{"compound": "amorphous-phase InGaZnO4", "system": "O atom (bonded to 1 Ga and 3 Zn; 3.23 Å from the defect) at an O vacancy holding one H (charge +1; as H on metal; the missing O was bonded to 2 In, 1 Ga and 1 Zn; nearest metals In at 2.0 Å, Zn at 2.1 Å, Ga at 2.2 Å, In at 2.8 Å and Zn at 3.2 Å)", "method": "LAK on r2SCAN geometries", "remark": "such values missed their lab check; a learned potential made the glass", "oxygen-17 quadrupolar coupling C_Q [MHz]": 4.30}